| Formula | Symmetry | System | Functional | Result |
|---|---|---|---|---|
| Ti5In (1 0 0) | Cmmm | thickness t = 8.2 Å | r2SCAN | surface energy 1.83 J/m² |
| Zn2InPN4 | Pmn21 | Hg substituting for In, 1 in 4 | r2SCAN | net spin moment of the cell 0.928 μB; largest spin moment on one atom 0.132 μB |
| NaAg2SbBr6 | R3 | - | TASK | calculated widest gap near the Fermi level 3.180 eV; calculated gap between filled and empty levels 3.180 eV |
| VNiSi (0 1 0) | Pnma | thickness t = 7.0 Å | MACE-MPA-0 (machine-learned potential) | surface energy 2.55 J/m² |